Calculated properties

Compound & Symmetry & Functional & Remark & Theoretical bandgap energy [eV] \\
\hline
NaCaHgBi & F-43m & r2SCAN+rVV10 & - & 0.40 \\
RbLiTlF₅ & No. 15 & r²SCAN & - & 3.95 \\
Sr₆Al₇O₁₆ & No. 220 & HSE06 & - & 0.00 \\
C₁₂H₁₄BiBr₅N₂ & No. 4 & r2SCAN+rVV10 & - & 1.74 \\
CsCo₂AsBr₈ & No. 148 & r2SCAN+U+rVV10 & - & 2.43 \\
LaMnCuC & No. 129 & r²SCAN & - & 0.00 \\
Sr₃MgRu₂O₉ & No. 164 & HSE06 & - & 2.57 \\
Nowotny chimney-ladder Tc₄Si₇ & - & r²SCAN & - & 1.18 \\
Ag5SbTe6 & C2/m & HSE06 & - & 0.00 \\
K₃Ho₂ScTe₆ & No. 12 & HSE06 & 4f levels left out & 1.79 \\
Y₂ZrSe₅ & No. 63 & r2SCAN+rVV10 & - & 1.39 \\
BaAg₅S₄ & No. 2 & HSE06 & - & 0.00 \\
Cr3S4-type Co₃Se₄ & - & r²SCAN & - & 0.00 \\
OsCl2F2 & Cmmm & HSE06 & - & 2.65 \\
Mg16GaAl12 & Cm & r²SCAN & - & 0.00 \\
CePdSn & No. 189 & HSE06 & - & 0.00 \\